First-principles data

According to ωB97X-D3(BJ), gas-phase Ir(Me-amd)(CO)2 + OH -> Ir(CH3NC(CH2)NCH3)(CO)2 + H2O (Me-amd: N,N'-dimethylacetamidinate) has an entropy change of the reaction at 298 K and 1 bar of 2.9 J/(mol K) and a ΔZPVE from reactants to products of -1.9 kJ/mol. At the ωB97X-D3(BJ) level, the gas-phase protolysis Ti(CH3CH(CH3)O)4 + HCOOH → Ti(CH3CH(CH3)O)3(HCOO) + CH3CH(CH3)OH shows an entropy change of the reaction at 298 K and 1 bar of 17.7 J/(mol K) and a ΔZPVE from reactants to products of -0.3 kJ/mol. According to ωB97X-D3(BJ), the gas-phase conversion of Al(CH3)ClI to AlClI2 via protonolysis by HI with release of CH4 has an entropy change of the reaction at 298 K and 1 bar of -29.4 J/(mol K) and a ΔZPVE from reactants to products of 12.4 kJ/mol. According to ωB97X-D3(BJ), the exchange reaction SiF4(g) + AlI3(g) → SiF3I(g) + AlFI2(g) has an entropy change of the reaction at 298 K and 1 bar of 27.1 J/(mol K) and a ΔZPVE from reactants to products of -1.7 kJ/mol. At the ωB97X-D3(BJ) level, the oxidative addition RhCl(CO)2(g) + GeH4(g) → RhH(GeH3)Cl(CO)2(g) shows an entropy change of the reaction at 298 K and 1 bar of -141.8 J/(mol K) and a ΔZPVE from reactants to products of 5.9 kJ/mol. At the ωB97X-D3(BJ) level, the exchange reaction MoCl5(g) + In(CH3)3(g) → Mo(CH3)Cl4(g) + In(CH3)2Cl(g) shows an entropy change of the reaction at 298 K and 1 bar of -4.0 J/(mol K) and a ΔZPVE from reactants to products of 4.2 kJ/mol. At the ωB97X-D3(BJ) level, the vapor-phase ligand-exchange reaction of Ti(N(CH3)2)4 with SiH2I2 to Ti(N(CH3)2)3I + SiH2IN(CH3)2 shows an entropy change of the reaction at 298 K and 1 bar of -5.5 J/(mol K) and a ΔZPVE from reactants to products of 7.3 kJ/mol. According to ωB97X-D3(BJ), the gas-phase addition RuO4 + GeH4 → RuO2(GeH3O)(OH) has an entropy change of the reaction at 298 K and 1 bar of -106.5 J/(mol K) and a ΔZPVE from reactants to products of 14.7 kJ/mol. At the ωB97X-D3(BJ) level, the gas-phase conversion of WBr5 to W(CH3CH2O)Br4 via protonolysis by CH3CH2OH with release of HBr shows an entropy change of the reaction at 298 K and 1 bar of -17.0 J/(mol K) and a ΔZPVE from reactants to products of -10.4 kJ/mol. According to ωB97X-D3(BJ), the gas-phase protolysis Si(OCH3)4 + HBr → SiBr(OCH3)3 + CH3OH has an entropy change of the reaction at 298 K and 1 bar of 17.6 J/(mol K) and a ΔZPVE from reactants to products of 10.2 kJ/mol. At the ωB97X-D3(BJ) level, the gas-phase protolysis Zr(CH3O)3Cl + CH3OH → Zr(CH3O)4 + HCl shows an entropy change of the reaction at 298 K and 1 bar of -16.4 J/(mol K) and a ΔZPVE from reactants to products of -13.1 kJ/mol. According to ωB97X-D3(BJ), the gas-phase protolysis BBr3 + PH3 → BBr2PH2 + HBr has an entropy change of the reaction at 298 K and 1 bar of 8.4 J/(mol K) and a ΔZPVE from reactants to products of -1.4 kJ/mol.